Task: estimate the MACE-MPA-0 (machine-learned potential) result for a Na-for-Mg substitution in anti-bixbyite magnesium nitride (substitution level 1/24).
Answer: substitution energy 2.7 eV

Q: What does MACE-MPA-0 (machine-learned potential) give for SrPt2In2 [C2/m]?
A: The bulk modulus is 57 GPa.

Task: estimate the AM05 result for TiHf₅Zr₃ [P6̄2m, no. 189].
Answer: formation energy 0.0 eV/atom

Task: estimate the HSE06 result for the (100) surface of YCo2Ga2 [P4/nmm] (6.0 Å film).
Answer: work function 4.0 eV

Q: What does HSE06 give for a neutral Al vacancy in Zr3AlO [Cmcm] (30-atom cell, from the pure elements) (remark: doubtful: it includes the strain energy of another functional's geometry)?
A: The formation energy is 3.0 eV.

Task: estimate the OFR2 result for a Zr-for-Hf substitution (7-fold site) in Hf₅AgSn₃ [P6₃/mcm, no. 193] (substitution level 1/20).
Answer: density of states within about 0.4 eV of the Fermi level 0.695 states/eV per atom

Task: estimate the LDA result for an Al-for-In substitution in Ag₅InSn [C2/c, no. 15] (substitution level 1/4).
Answer: density of states within about 0.4 eV of the Fermi level 0.261 states/eV per atom

Q: What does PET-OMAD-S (machine-learned potential) give for the neutral B interstitial in Zr₃Pt₂PdZn₃ [P31m, no. 157] (27-atom supercell, elemental reference states)?
A: The formation energy is 1.3 eV.

Task: estimate the r2SCAN+rVV10 result for SrNi₄Ga₂ [I4/mcm, no. 140].
Answer: volume 15 Å³/atom

Q: What does PBEsol give for a neutral vacant Ti site in Ti₃IrRhIn₃ [P6̄, no. 174] (24 atoms per supercell)?
A: The density of states within about 0.4 eV of the Fermi level is 0.642 states/eV per atom.

Task: estimate the MACE-MPA-0 (machine-learned potential) result for Na₂CdTiO₄ [I4̄, no. 82].
Answer: elastic constant C44 30.94 GPa, Poisson's ratio (Hill average) 0.341, longitudinal speed of sound in a polycrystal 4.908 km/s, transverse speed of sound in a polycrystal 2.412 km/s and elastic Debye temperature 322.2 K

Q: What does PBEsol give for an In-for-Ga substitution in Mg₂Ga₂Al₃ [C2/m, no. 12] (substitution level 1/8)?
A: The substitution energy is 0.6 eV.

Q: What does r2SCAN give for Ba4RhO6 [I4/mmm]?
A: The lattice constant a is 3.985 Å and the lattice constant c is 24.23 Å.

Q: What does r2SCAN+D3(BJ) give for an I-for-Se substitution (site 2 of 3) in Hg₆SSe₅ [C2, no. 5] (substitution level 1/15)?
A: The lattice constant a is 7.437 Å, the lattice constant b is 4.333 Å, the lattice constant c is 19.72 Å, the mean distance from the doped site to its 2 nearest neighbours is 2.908 Å and the change in volume per atom is 1.440 %.

Q: What does vdW-DF3-opt2 give for a neutral vacant Sc site (site 3 of 3) in Sc₅InN₆ [Pmmm, no. 47] (24 atoms per supercell)?
A: The calculated widest gap near the Fermi level is 1.210 eV and the calculated gap between filled and empty levels is 0.000 eV.

Task: estimate the SevenNet-0 (machine-learned potential) result for Mn₄Co₈PbSb₃ [Pm3̄m, no. 221].
Answer: bulk modulus 184 GPa

Q: What does PBEsol give for a Co-for-Ni substitution in IrNi₃Si₄ [R3, no. 146] (substitution level 1/12)?
A: The density of states within about 0.4 eV of the Fermi level is 0.297 states/eV per atom.

Q: What does HSE12 give for a (001) slab of potassium hexabromoosmate (K₂OsBr₆) [C2/m, no. 12] (thickness t = 17.8 Å)?
A: The magnetic moment is 0.2 μB/atom.

Q: What does r2SCAN give for CaFeIrP2 [I-4m2]?
A: The volume is 15 Å³/atom.

Q: What does r2SCAN give for a neutral vacant Ga site in LaNi₃GaB [P3̄1m, no. 162] (36 atoms per supercell)?
A: The mean outward shift of the defect site's first shell of neighbours is 0.017 Å and the largest shift of a host atom is 0.526 Å.

Q: What does r2SCAN+D3(BJ) give for the (010) surface of Ba2HfOS3 [Immm] (12.4 Å film)?
A: The electron affinity is 2.6 eV.

Task: estimate the r2SCAN+rVV10 result for Ba₂ZnO₃ [C2/c, no. 15].
Answer: formation energy -2.5 eV/atom

Q: What does HISS give for Ag₇Cu₂ (100) [P1̄, no. 2] (thickness t = 9.6 Å)?
A: The calculated band gap is 0.0 eV.

Task: estimate the PBEsol0 result for a N-for-As substitution in Al₃PAsSb [C222, no. 21] (N doping level: 12.5%).
Answer: calculated widest gap near the Fermi level 2.058 eV and calculated gap between filled and empty levels 2.058 eV